compound	space group	case	functional	remark	result
ZnLiPO4	#82	(100) facet, 4.7 Å film	hybrid DFT (HSE06)	-	electron affinity 3.16 eV
Ga5Ge	Cmmm	-	DFT-LDA	-	calculated band gap 0.00 eV
SnCdPb2Se4	#166	neutral Pb_Sn, 32-atom cell	DFT (r2SCAN)	-	calculated widest gap near the Fermi level 0.537 eV; calculated gap between filled and empty levels 0.537 eV
Al2ScYN4	#10	neutral V_Y, 32-atom cell	DFT (r2SCAN)	-	mean outward shift of the defect site's first shell of neighbours 0.035 Å; largest shift of a host atom 0.146 Å
Y2Sc6Sb7As	Imm2	-	DFT (r2SCAN)	-	energy of mixing from YSc3Sb4 and YSc3As4 in the Cmmm structure 12.59 meV/atom
ScTi3Co6Ni2	R3m	-	DFT (PBEsol)	doubtful: the cell and its end members may not have kept one structure	energy of mixing from ScTi3Co8 and ScTi3Ni8 in the R3m structure 12.83 meV/atom
CoRuSc2	#123	(110) facet, 8.8 Å film	DFT (r2SCAN)	-	work function 4.04 eV
SnLaMg2Ge	#107	(100) facet, 13.2 Å film	MS-PBEl	-	density of states within about 0.2 eV of the Fermi level 0.623 states/eV per atom
AlBiO3	#54	-	SOGGA	doubtful: it includes the strain energy of another functional's geometry	formation energy -2.11 eV/atom
TlGdTe2	#166	-	PBEsol+SOC	-	magnetic moment 1.74 μB/atom
PdGa	P213	-	hybrid DFT (HSE06)	-	density of states within about 0.2 eV of the Fermi level 0.226 states/eV per atom
GaAl2Cd3As3Se3	#8	-	OFR2	-	volume 25.0 Å³/atom
Pt3AgTa	#8	-	DFT (PBEsol)	-	bulk modulus 245 GPa
Al5Ni3PtCo	#99	-	DFT (r2SCAN)	-	lattice constant a 2.855 Å; lattice constant c 14.95 Å
CoIn	P6/mmm	-	hybrid DFT (HSE06)	-	density of states within about 0.2 eV of the Fermi level 0.238 states/eV per atom; spin polarisation near the Fermi level -8.89 %; largest spin moment on one atom 1.874 μB
Sc2YS3	#164	(10-10) facet, 12.9 Å film	HSEsol+SOC	-	density of states within about 0.2 eV of the Fermi level 0.405 states/eV per atom
PtS2Cl2	C2/m	-	vdW-DF2	-	electron effective mass 0.97 m_e
Ga2InN3	#31	Cd_In, 1 in 4	hybrid DFT (HSE06)	doubtful: the k-mesh, or the interpolation on it, may be too coarse	calculated widest gap near the Fermi level 1.205 eV; net spin moment of the cell 0.222 μB; largest spin moment on one atom 0.041 μB
Mo7TaN8	#8	P_N (site 5 of 6), 1 in 16	GAM	doubtful: it includes the strain energy of another functional's geometry	substitution energy 0.80 eV
La2Au4Ag3	Fmmm	(001) surface, 14.5 Å film	DFT (r2SCAN)	-	surface energy 0.86 J/m2
V2Nb2C3	#160	B_C (site 1 of 3), 1 in 12	r2SCAN+SOC	-	density of states within about 0.4 eV of the Fermi level 0.563 states/eV per atom
BaMnIrAs2	I-4m2	-	DFT (PBEsol)	not the ground state	magnetic moment 0.49 μB/atom
ZnGaInO4	#160	Ca_Ga, 1 in 7	DFT (PBEsol)	doubtful: the moment doesn't fit the electron count, so bands are partly filled on this k-mesh	net spin moment of the cell 0.551 μB; largest spin moment on one atom 0.054 μB
Sc3Ru2Ir	P4/mmm	neutral Ir-on-Sc antisite (next to 8 Ru), 24-atom cell, from the pure elements	DFT (PBEsol)	doubtful	formation energy 1.03 eV